DFT results

We ran DFT-r2SCAN on a (001)-oriented MgRuO4 surface (#14) (5.0 Å film) and found that its conduction band minimum below the vacuum level is 5.30 eV.

When a (010)-oriented Sr5CaO6 surface (#12) (16.1 Å film) is calculated with DFT-PBEsol, the conduction band minimum below the vacuum level is 1.18 eV.

We ran SCAN+rVV10 on a (11-20)-oriented ordered CdS0.2Se0.2Te0.6 surface (#160) (8.9 Å film) and found that its conduction band minimum below the vacuum level is 4.06 eV.

We ran DFT (LDA) on a (001)-oriented Bi3GaO6 surface (#14) (12.2 Å film) (remark: doubtful: the cells may differ in a second way, such as a distortion that only some of them made, so their differences needn't come from the stated change) and found that its conduction band minimum below the vacuum level is 2.79 eV.

When the (100) surface plane of CdTe (cadmium telluride) (#136) (11.9 Å film) is calculated with DFT-PBEsol, the conduction band minimum below the vacuum level is 4.06 eV. Measurements on CdTe (cubic, F-43m) find an electron affinity of 4.28 eV.

We ran DFT-PBEsol on a (11-20)-oriented ordered In0.25Al0.75P0.25As0.75 surface (#160) (6.1 Å film) and found that its conduction band minimum below the vacuum level is 5.01 eV.

When a (010)-oriented SrSnS2 surface (#11) (8.3 Å film) is calculated with DFT-r2SCAN, the conduction band minimum below the vacuum level is 3.05 eV.

When the (110) surface plane of MgSO4 (magnesium sulphate) (#141) (11.6 Å film) is calculated with DFT (LDA), the conduction band minimum below the vacuum level is 3.08 eV.

When a nanosheet of VPt2SSe5 (#8) (1 layer) is calculated with DFT-r2SCAN (remark: doubtful), the conduction band minimum below the vacuum level is 5.01 eV.

We ran rev-vdW-DF2 on a sheet of BSe (R3m) (4 layers) (remark: doubtful) and found that its conduction band minimum below the vacuum level is 3.39 eV.

We ran DFT-PBEsol on a (010) film of Ag2AlF5 (about 14 Å thick (on the ordered crystal's own axes)) and found that its conduction band minimum below the vacuum level is 5.90 eV.

When a (110)-oriented Na3LiWO5 surface (#2) (8.7 Å film) is calculated with WC, the conduction band minimum below the vacuum level is 1.38 eV.

We ran DFT-r2SCAN on the (11-20) surface of CsAcSSe (R3m) (6.7 Å film) and found that its conduction band minimum below the vacuum level is 1.60 eV.

We ran DFT (LDA) on a nanosheet of ordered MoTeSe0.5S0.5 (remark: doubtful) and found that its conduction band minimum below the vacuum level is 4.13 eV.

When a (100)-oriented KNa2VO4 surface (#121) (8.6 Å film) is calculated with DFT-HSE06, the conduction band minimum below the vacuum level is 2.26 eV.

We ran DFT-HSE06 on a (100)-oriented Pb4SnS5 surface (#87) (9.3 Å film) (remark: doubtful: the cells may differ in a second way, such as a distortion that only some of them made, so their differences needn't come from the stated change) and found that its conduction band minimum below the vacuum level is 3.22 eV.